DFT results

formula, system, functional, remark, result
amorphous HfO2 with 6.7 F per nm², "reaction F* + HfCp(NMe2)3 → NMe2* + Hf(C5H5)F(NMe2)2 (HfCp(NMe2)3 = (cyclopentadienyl)tris(dimethylamido)hafnium), 1.19 nm² cell, gas at 10 Pa", transition-state theory on ωB97M-V//r²SCAN+rVV10, r2SCAN+rVV10 missed its lab check on sticking probabilities; one patch of a glass that a learned potential made; the saddle may be that of another motion; the slab has a lower form, "log10 of the site-normalized net reaction rate in s⁻¹ at 150 °C, with competing channels neglected -3.1; log10 of the site-normalized net reaction rate in s⁻¹ at 250 °C, with competing channels neglected 1.9; log10 of the site-normalized net reaction rate in s⁻¹ at 350 °C, with competing channels neglected 4.0; log10 of the site-normalized net reaction rate in s⁻¹ at 450 °C, with competing channels neglected 3.9"
bare TiN(100), "reaction Ru(tmm)(CO)3 → Ru(tmm)(CO)2* + CO* (Ru(tmm)(CO)3 = tricarbonyl(trimethylenemethane)ruthenium) at a full inhibitor layer of 1,2-ethanedithiol (bound by ethanedithiol → C2H5S2* + ½ H2; 3.4 per nm²), 1.78 nm² cell, gas at 10 Pa", transition-state theory on optB88-vdW//r²SCAN+rVV10, "not checked against measurements; an unconfirmed saddle; its electronic state is in doubt; the product can fall back, so it assumes a further step that takes 1 s; the reference layer relaxed to a lower form; with estimated vibrations", "log10 of the site-normalized net reaction rate in s⁻¹ at 150 °C, with competing channels neglected -15.9; log10 of the site-normalized net reaction rate in s⁻¹ at 250 °C, with competing channels neglected -14.9; log10 of the site-normalized net reaction rate in s⁻¹ at 350 °C, with competing channels neglected -14.7"